Compound, Space group, Case, Functional, Result
monoclinic Al₄P₂AsSb, Cm, -, PET-OMAD-S (machine-learned potential), lowest optical-branch frequency at the BZ center (negative for an imaginary mode) 61.52 1/cm
HgSiCSe, -, "2D sheet, +1.5% biaxial strain in its plane", PET-OMAD-S (machine-learned potential), lowest optical-branch frequency at the BZ center (negative for an imaginary mode) 63.49 1/cm
tetragonal LuTaO₄, P4̄m2, at 10 GPa, DFT (PBEsol), lowest optical-branch frequency at the BZ center (negative for an imaginary mode) -116.8 1/cm
hexagonal La₂O₂S, -, -0.75% biaxial strain in the (0001) plane, RPBE, lowest optical-branch frequency at the BZ center (negative for an imaginary mode) 101.9 1/cm
TlGa2P3, I-4m2, -, DFT-LDA, lowest optical-branch frequency at the BZ center (negative for an imaginary mode) 52.79 1/cm
orthorhombic Ga₃AlP₂Bi₂, Amm2, -, PBEsol+D3, lowest optical-branch frequency at the BZ center (negative for an imaginary mode) 24.18 1/cm
rhombohedral KBiO₂, R3̄m, -, SevenNet-l3i5 (machine-learned potential), lowest optical-branch frequency at the BZ center (negative for an imaginary mode) -75.83 1/cm
L12 LuAl₃, -, -, PET-OMAD-S (machine-learned potential), lowest optical-branch frequency at the BZ center (negative for an imaginary mode) 151.9 1/cm
trigonal Cu₄Al₃GaO₈, P3̄m1, -, MACE-MPA-0 (machine-learned potential), lowest optical-branch frequency at the BZ center (negative for an imaginary mode) 36.72 1/cm
hexagonal SnGe, P6₃mc, -0.8% uniaxial strain along [11-20], DFT (PBE), lowest optical-branch frequency at the BZ center (negative for an imaginary mode) 37.61 1/cm
ZnGeN2, R3m, -, DFT-LDA, lowest optical-branch frequency at the BZ center (negative for an imaginary mode) 123.4 1/cm
cubic Na₃SbS₄, I4̄3m, +2.25% shear strain between [001] and [110], DFT (PBEsol), lowest optical-branch frequency at the BZ center (negative for an imaginary mode) 61.40 1/cm; ⟨ε_∞⟩ 5.081; directionally averaged long-wavelength refractive index 2.254